Simulation summary

formula; space group; theory; calculated band-gap energy [eV]
ordered BeSiAs1.5P0.5; C2; GAM; 1.25